First-principles data

Calculations on Ta2WO6 (space group P42/mnm) with PET-OMat-S (machine-learned potential) (remark: doubtful: it relaxed to a cell whose proportions differ from the given one's by over 8%) yield an isotropic shear modulus μ (Hill approximation) of 63.52 GPa, an E_Hill of 172.9 GPa, an elastic stiffness coefficient c11 of 254.0 GPa, an elastic stiffness coefficient c12 of 216.6 GPa, an elastic stiffness coefficient c13 of 175.6 GPa and an elastic stiffness coefficient c33 of 238.8 GPa.
With HSE03, we obtain for TiNiGe2 (space group P4/nmm) a calculated band-gap energy of 0.00 eV.
Calculations on the (100) facet of ScTaO4 (scandium tantalate) (space group No. 31) (5.9 Å film) with hybrid DFT (HSE06) yield a calculated band-gap energy of 5.81 eV.
With r2SCAN+D4, we obtain for Lu4O3S5 (space group No. 8) a mean high-frequency relative permittivity of 5.433 and a static refractive index n(0) averaged over directions of 2.331.
With optPBE-vdW, we obtain for La2PtAl (space group R3m) a density of states N(E) averaged over approximately E_F ± 0.2 eV of 0.914 states/eV per atom and an average Fermi velocity of 2.895 10⁵ m/s.
With DFT (r2SCAN), we obtain for the (11-20) facet of HfS6Zr2 (space group No. 164) (7.0 Å film) an EA of 4.73 eV.
Calculations on the (100) facet of AsCuGa2Te2 (space group No. 119) (10.4 Å film) with DFT (PBEsol) yield a calculated band-gap energy of 0.00 eV.
With DFT (PBEsol), we obtain for Al9As2Ga6P10Sb3 (space group No. 5) (middle pair) (remark: doubtful: the reference from which the result counts may be unsound) a pair association energy (negative favors association) of 0.035 eV.
Calculations on the (110) surface of AlVO4 (space group Cmcm) (9.1 Å film) with DFT (PBEsol) yield an ionisation energy of 7.76 eV.
Calculations on Sb substituting for Mo in WMoS2Te2 (space group P21/m) (1 in 4) with r2SCAN+D3(BJ) yield a density of states N(E) averaged over approximately E_F ± 0.4 eV of 0.342 states/eV per atom.
With DFT (r2SCAN), we obtain for Ba4GeTeBr2 (space group P2/m) an isotropic shear modulus μ (Hill approximation) of 12.91 GPa, an E_Hill of 32.41 GPa, a Poisson's ratio (Voigt–Reuss–Hill average) of 0.255, a longitudinal sound velocity v_l (polycrystalline) of 2.932 km s⁻¹, a polycrystalline shear wave velocity of 1.681 km s⁻¹ and a Debye characteristic temperature from elastic data of 160.8 K.
With DFT (r2SCAN), we obtain for the (100) facet of LiNaO2Zn (space group No. 12) (21.1 Å film) an E_surf of 0.56 J/m2.
Calculations on CdCl6InTi (space group No. 149) with DFT (r2SCAN) yield a mean atomic volume of 28.8 Å³ per atom.
With PBEsol+DMFT, we obtain for T′-lanthanum cuprate (space group No. 139) a largest screened d-shell local moment in the paramagnetic phase of 0.154 Bohr magnetons and a maximum instantaneous local moment of a d shell of 0.728 Bohr magnetons.
With DFT (r2SCAN), we obtain for Cr substituting for W in WTi2SiC4 (space group P3m1) (1 in 4) a lattice parameter a of 3.253 angstrom, a cell parameter along the c axis of 10.67 angstrom, an average of the 4 shortest interatomic distances from the doping site of 1.962 angstrom and a lattice volume change on a per-atom basis of -0.951 %.
Calculations on Cu2NiPt (space group No. 99) with DFT (PBEsol) yield an elastic stiffness coefficient c33 of 218.1 GPa, an elastic stiffness coefficient c44 of 122.0 GPa, a Poisson's ratio (Voigt–Reuss–Hill average) of 0.337, a longitudinal sound velocity v_l (polycrystalline) of 4.853 km s⁻¹, a polycrystalline shear wave velocity of 2.406 km s⁻¹ and a Debye characteristic temperature from elastic data of 350.4 K.